First-principles data

DFT (r2SCAN) gives RbRh3O6 (C2/m, no. 12) a N(E) within ~0.2 eV of E_F of 0.789 states/eV per atom.

mBEEF gives L12 TiAl3 (Pm-3m, no. 221) (under uniaxial strain of -2% in the [110] direction) a V/N of 15.2 Å³/atom.

hybrid DFT (HSE06) predicts that Ir4HgTl3 (P4/mmm, no. 123) (remark: doubtful: it includes the strain energy of another functional's geometry) has an E_form of 0.47 eV atom⁻¹.

DFT-PBEsol predicts that TiCu5As (P4/mmm) (on the lattice of TiNi5As) has a N(E) within ~0.2 eV of E_F of 0.640 states/eV per atom.

PET-OMat-S (machine-learned potential) gives YLu2Sc3Pd6 (Immm, no. 71) (under uniaxial strain of -1% in the [001] direction) a V/N of 19.5 Å³/atom.

DD-RSH-CAM predicts that GeH3BCl5PSn (P21/m, no. 11) (P = 1 GPa) has a calculated band gap of 4.61 eV.

EV93 predicts that YbLa2O4I (P4/mmm, no. 123) (remark: 4f levels left out) has a calculated band gap of 3.37 eV.

DFT-PBEsol predicts that K2Ag2TiS4 (C2, no. 5) has an E_form of -0.88 eV atom⁻¹.

HSE12s predicts that La4AsTe3 (Cmmm, no. 65) has a V/N of 32.8 Å³/atom.

MEAM (force field) gives Mn3Fe2Ni2 (Imm2) (at 15 GPa) a V/N of 11.0 Å³/atom.

GW (G0W0 from HSE06) gives Y2ScGaO6 (R-3, no. 148) a calculated band gap of 6.79 eV.

DFT (LDA) gives Pb2Bi2S5 (P-3m1, no. 164) a N(E) within ~0.4 eV of E_F of 0.447 states/eV per atom.

PBEsol+D3 predicts that BeZnSi2As4 (I-42m, no. 121) has a conduction-band effective mass of 0.16 m_e.

DFT (r2SCAN) gives ordered Sc0.25Al0.75N (R3m, no. 160) (at the lattice parameters of GaAl3N4) a calculated band gap of 3.61 eV.

DFT-PBEsol predicts that Hg3ZnSe2Te2 (R3m, no. 160) (remark: without LO-TO splitting) has a maximum zone-center phonon frequency (no LO-TO splitting) of 184 cm⁻¹.

AK13 predicts that LiAgScAlSe4 (C2, no. 5) has a calculated band gap of 2.46 eV.

HSE12s gives Ca8Co (Fm-3m, no. 225) (under uniaxial strain of -0.75% in the [110] direction) a V/N of 39.1 Å³/atom.

SG4 predicts that Mg2TiPb (P4/mmm, no. 123) has an elastic stiffness c13 of 35.16 GPa, an elastic stiffness c33 of 116.7 GPa, an elastic stiffness c44 of 50.48 GPa, a Voigt-Reuss-Hill Poisson ratio ν_VRH of 0.228, a longitudinal wave speed c_L in a polycrystal of 4.476 km/s and a transverse elastic wave velocity in the polycrystal of 2.658 km/s.

EAM (force field) gives Pt3Co3Al2 (Pmmm) (remark: doubtful: it relaxed to a cell whose proportions differ from the given one's by over 8%) a Hill shear modulus of 61.30 GPa, a modulus of elasticity (Hill average) of 166.7 GPa, a Voigt-Reuss-Hill Poisson ratio ν_VRH of 0.359, a longitudinal wave speed c_L in a polycrystal of 4.726 km/s, a transverse elastic wave velocity in the polycrystal of 2.214 km/s and an elastic Debye temperature θ_D of 311.3 K.

TASK gives CdHg3S4 (P-43m) (on the lattice of MgHg3S4) a conduction-band effective mass of 0.11 m_e.

hybrid DFT (HSE06) predicts that FePdS2 (P-6m2, no. 187) has a N(E) within ~0.2 eV of E_F of 0.317 states/eV per atom, an electron spin polarization in an energy window around E_F of 60.99 % and a maximum local spin moment of 3.081 Bohr magnetons.

DFT (r2SCAN) gives Ca2Au5Al2 (P4/mmm, no. 123) (+0.5% (100) biaxial strain) a c of 8.669 angstrom, a mass density of 10.11 g/cm^3, a ⟨d_NN⟩ of 2.719 angstrom, a shortest Au–neighbor distance in the first coordination shell of 2.521 angstrom, a maximum first-shell Au–neighbour separation r_max of 3.255 angstrom and an ε_⊥ (normal to the (100) plane) of -0.555 %.

SevenNet-0 (machine-learned potential) predicts that KLiCdO2 (C2/m, no. 12) has a V/N of 16.1 Å³/atom.

DFT-PBEsol predicts that Zn2Sb2O7 (C2/m, no. 12) (under uniaxial strain of +1.2% in the [001] direction) has a hole effective mass (harmonic mean over directions) of 2.742 m_e, a ΔE vs. the undeformed cell of 0.130 meV atom⁻¹ and a uniaxial tensile stress (negative in compression) of 0.384 GPa.